First-principles data

crystal; space group; case; functional; theoretical widest gap near the Fermi level [eV]; theoretical gap between filled and empty levels [eV]; observed
CdS (cadmium sulphide); P-3m1, no. 164; Se_S center, 1 in every 18 substituted; HSE06@PBE; 1.436; 1.436; undoped CdS (P63mc): band gap = 2.53 eV (298 K)